Calculated properties

When the gas-phase dissociative ionization e⁻ + ZnMe(SMe) → ZnMe + SMe⁺ (rearranged) + 2 e⁻ is calculated with CCSD(T)//ωB97X-D3(BJ) (remark: not checked against measurements), the reaction threshold energy from thermochemistry at 0 K is 11.36 eV.
We ran r²SCAN ΔSCF on Cu on La's site in hexagonal La2O3 (P-3m1) (charge 0, atom: O with 1 Cu at 1.90 Å and 5 La at 2.67 to 3.25 Å, 1.9 Å from the defect) (remark: such values missed their lab check) and found that its ΔE_B(O 1s) relative to the same site in the perfect lattice is 0.63 eV, its O 1s core-level shift with respect to the site-averaged pristine bulk value is 0.37 eV, its initial-state O 1s binding-energy shift with respect to the corresponding site in the pristine crystal is 0.94 eV and its final-state relaxation contribution to the O 1s BE shift from the perfect-lattice value at the same site is -0.31 eV.
We ran BEEF-vdW on rev-vdW-DF2 geometries on an ordered monolayer of the phosphonic acid C6H2F5O3P (R-PO(OH)2 → RPO3H* + H*, R = pentafluorophenyl, H* on a surface anion) on clean (0001) facet of α-phase Al₂O₃ (1-molecule cell, 2.56 molecules/nm²) (remark: this kind of calculation missed its lab check; such changes were mostly too negative; protons moved, so the layer isn't quite the equation's product; includes a rearrangement of the surface) and found that its ΔWF upon coating (vacuum-level offset, band bending not included) is 1.27 eV.
When the reaction Si-Si + HBr → Si-Br + H-Si of one molecule with one Si-Si bond in amorphous hydrogenated silicon carbide (a-SiC:H) containing 42 at.% hydrogen (Si₄₀C₄₄H₆₀ model) (mean from a sample of 3 typical bonds) is calculated with r²SCAN+rVV10 (remark: barely checked against measurements; the glass is a bond-switching model; probably about 0.2 eV too low, to judge by coupled cluster on molecules; many such bonds gave no path), the E_TS (vs. free gas + empty glass) is 1.79 eV and the transition-state energy above the molecule's lowest state beside the bond is 1.35 eV.
When the etch reaction AgCl(s) + DME(g) → AgCl(DME)(g) (DME = 1,2-dimethoxyethane) of AgCl(s) (Fm-3m) is calculated with HSE06-D3(BJ)//r²SCAN+rVV10 (remark: only r2SCAN+rVV10 has a lab check's verdict), the overall reaction energy, normalized per atom removed is 1.41 eV.
When SiHCH₃* → CH₃* + SiH* on the Sc/Si-terminated ScSi(010) surface (lattice parameters c < a < b) is calculated with RPBE//rev-vdW-DF2 (remark: not checked against measurements), the reaction energy E_rxn, non-interacting separate adsorbates is -0.34 eV.
When Mg on Hf's site next to Ta on Hf's site in HfO2 (Pca21) (charge 0, spin 1/2, about C1 symmetry, nucleus: O with 2 Hf at 1.99 to 2.08 Å and 1 Mg at 2.14 Å, 2.66 Å from the atom with the most spin) is calculated with DD-PBE0 on HSE06 geometries (remark: this charge is never the stable one; the electron may be partly the host's own), the isotropic ¹⁷O hyperfine constant A_iso is -6.34 MHz, the anisotropic ¹⁷O hyperfine coupling constant b (A∥ = a + 2b) is -7.20 MHz, the nuclear quadrupole coupling constant of ¹⁷O is -1.10 MHz and the Voronoi atomic spin population ρ is 0.040 electrons.
We ran HSE06 on a pair made of Ga at the Al position and Mg at the Al position (GaAl–MgAl) in w-AlN (0 charge state, S = 1/2, symmetry close to Cs) and found that its net unpaired spin on all aluminum atoms combined is -0.01 electrons, its net unpaired spin on all gallium atoms combined is -0.01 electrons, its net unpaired spin on all magnesium atoms combined is 0.02 electrons and its net unpaired spin on all nitrogen atoms combined is 0.99 electrons.
We ran RPBE//r²SCAN+rVV10 on the reaction AsH3(g) → AsH2* + H* (dissociative adsorption) at two atoms of one trimer (bare As and bare As) on (111)B-oriented InAs with a clean 2×2 surface (1.92 nm² surface cell) (remark: r2SCAN+rVV10 missed its lab check on barriers) and found that its activation energy from the adsorbed state is 1.60 eV, its apparent activation energy (TS relative to the separated reactants) is 1.78 eV and its effective energy barrier (largest climb from any state to any later state on the path) is 1.78 eV.
When an O vacancy (VO) in wurtzite BeO (P6₃mc) (charge -2, atom: Be with 3 O at 1.72 to 2.24 Å and 3 Be at 2.03 to 2.23 Å, 1.2 Å from the defect) is calculated with r²SCAN ΔSCF (remark: such values missed their lab check, which had only other elements; functionals differ on Be's initial-state shifts), the initial-state component of the beryllium 1s XPS chemical shift, referenced to the defect-free host is -1.57 eV and the final-state contribution to the Be 1s core-level shift relative to the perfect crystal is -1.41 eV.
When a single phosphorus atom on the (111) face of palladium is calculated with transition-state theory on RPBE with PBEsol's prefactor (remark: the same calculation in r2SCAN+rVV10 missed its lab check on barriers; the slab's magnetism may be an artefact), the site-to-site jump frequency per path along the easiest direction at 25 °C is 3.6e+08 s⁻¹, the site-to-site jump frequency per path along the easiest direction at 100 °C is 2.6e+09 s⁻¹, the site-to-site jump frequency per path along the easiest direction at 250 °C is 2.4e+10 s⁻¹ and the site-to-site jump frequency per path along the easiest direction at 400 °C is 8.2e+10 s⁻¹.
We ran r2SCAN on a pair made of a H interstitial and a H interstitial (Hᵢ–Hᵢ) in zircon (ZrSiO₄) (charge 0, C2 symmetry, local vibrational mode: the highest of 2, mainly a stretch of H-H) and found that its mode kinetic energy fraction on one of the two defect H atoms is 0.50, its mode kinetic energy fraction on the second of the defect's two H atoms is 0.50 and its angle between the c axis and the displacement of the other of the two H atoms in the defect is 20 degrees.
We ran RPBE on rescaled rev-vdW-DF2 geometries on Ag-for-Si substitution at one site 5.4 Å below the Si-terminated C49-TiSi₂(021) surface (axis setting a < c < b) (remark: the same calculation in rev-vdW-DF2 missed its lab check on pure metals; the real surface would probably be partly covered by its own adatoms) and found that its substitutional energy of Ag at the Si site (μ_Ag and μ_Si from the pure solids) is 1.68 eV.
When a pair made of Si at the Y position and a H interstitial (Si_{Y}–Hᵢ) in cubic Y₂O₃ (charge +1, spin 1/2, on the Y site with 6 O at a mean 2.28 Å, about C1 symmetry, nucleus: O with 1 Si at 1.67 Å and 3 Y at 2.36 to 2.54 Å, 1.67 Å from the atom with the most spin) is calculated with r²SCAN on HSE06 geometries (remark: this charge is never the stable one), the nuclear quadrupole coupling constant of ¹⁷O is -2.91 MHz and the Voronoi atomic spin population ρ is 0.065 electrons.
We ran RPBE on r²SCAN geometries on Cr migration by the vacancy mechanism in Re (P63/mmc) (on Re's site, paired with a vacancy of Re) (remark: not checked against measurements) and found that its migration energy for three-dimensional diffusion is 1.40 eV, its highest saddle-point energy for solute jumps, relative to the most stable solute–vacancy pair is 1.00 eV and its E_b(solute–vacancy), with E_b > 0 for attraction is 0.09 eV.
We ran r2SCAN on Sr on Al's site in MgAl2O4 spinel (Fd-3m) and found that its shortest Sr–O bond length, q = 0 is 2.25 angstrom and its off-center displacement of Sr (charge state 0) is 0.07 angstrom.
We ran optB88-vdW on rev-vdW-DF2 geometries on an ordered monolayer of the alkene C14H28 (C-H* + R-CH=CH2 → C-CH2CH2R*, R = dodecyl) on diamond(111), with one H on each top C atom (4.56 molecules per nm², 1 per cell) (remark: this kind of calculation missed its lab check; such changes were mostly too negative) and found that its ΔWF upon coating (vacuum-level offset, band bending not included) is -0.43 eV.
When Ta at the Zn position (TaZn) in inverse spinel SnZn₂O₄ (P4₁22) (site 4a, first shell 6 × O at 2.13 Å on average, μ_i = μ_i(elemental)) is calculated with rev-vdW-DF2 with HSE06 band edges (remark: a lower state may be missing; an unsure finite-size correction; not checked against measurements), the formation energy ΔE_f with the Fermi level at the center of the bandgap is -4.76 eV and the preferred defect charge q with the electron chemical potential at mid-gap is 3 e.
When the ligand transfer F* + Al(CH3)3 → CH3* + AlF(CH3)2, which hands CH3 to a top Ga atom (originally bonded to 3 F and 2 O) on fluorinated β-Ga₂O₃(010) with 11.6 F/nm² (1.37 nm² surface cell) is calculated with ωB97M-V//r²SCAN+rVV10 (remark: not checked against measurements; the surface is metastable, as it has a lower form), the energy of the most strongly bound state found relative to the separated reactants is -3.58 eV and the reaction energy from the strongest-bound state located to the separated products is 2.47 eV.
We ran RPBE//r²SCAN+rVV10 on the etch step (*Si)SiH3 + *Si-H → *Si-*Si + SiH4(g) (SiH4 leaving, with a neighbour's H; once the site has reacted with 2 H2) on Si(110) surface with each topmost Si atom bonded to one H atom (1.25 nm² surface cell) (remark: r2SCAN+rVV10 missed its lab check on barriers; a higher saddle may lie on the way; the saddle covers only part of the step) and found that its activation energy is 0.95 eV.
When a pair made of B at the Ga position and the N self-interstitial (B_{Ga}–Nᵢ) in hexagonal GaN (charge -1, Cs symmetry, local vibrational mode: the 9th highest of 10, in a phonon gap) is calculated with r2SCAN (remark: its lab check passed, but had no case like this), the harmonic vibrational frequency is 417 cm⁻¹, the harmonic vibrational frequency with the defect's ¹¹B replaced by ¹⁰B is 418 cm⁻¹, the harmonic wavenumber after ¹⁴N → ¹⁵N isotopic substitution at the defect N atom is 417 cm⁻¹ and the harmonic vibrational frequency with one ¹⁴N atom 1.65 Å from the defect's B replaced by ¹⁵N is 411 cm⁻¹.
When N at the O position (NO) in HfSiO₄ (I4₁/amd) (μ_i = μ_i(pure element) for every species) is calculated with HSE06 (remark: not checked against measurements), the formation energy ΔE_f with the Fermi level at the center of the bandgap is 4.36 eV, the preferred defect charge q with the electron chemical potential at mid-gap is -1 e, the defect formation energy ΔH_D,q (q = +4, E_F = E_V) is -0.69 eV, the defect formation energy ΔH_D,q (q = 0, E_F = E_V) is 5.39 eV and the defect formation energy ΔH_D,q (q = -1, E_F = E_V) is 7.98 eV.
When Co at the Si position (CoSi) in Ni₃Si (Pm3̄m) is calculated with RPBE on r²SCAN geometries (remark: not checked against measurements), the Co impurity formation energy, referenced to bulk Co and bulk Si is 2.28 eV.
When an O atom (in C12H9Co2O6; bonded to C, and to Si of the surface; O-C 1.32 Å, O-surface Si 1.69 Å; one of 2 alike) of reacted dicobalt hexacarbonyl tert-butylacetylene (split into C12H9Co2O6 (on N and Si) and H (on N)) on bare β-Si₃N₄ (0001) surface (adsorption density 0.67 nm⁻²) is calculated with HSE06 ΔSCF on r²SCAN+rVV10 geometries (remark: its lab check passed, but had no case like this; the surface is metastable, as it has a lower form; other products may be lower), the O 1s BE (vs. E_vac of the adsorbate-free surface, one-point calibration to experiment) is 537.77 eV.